First-principles data

[DFT-PBEsol] NiAs-type titanium monosulfide (remark: doubtful: it includes the strain energy of another functional's geometry): ΔE (vs. R-3m phase) = -100.2 meV atom⁻¹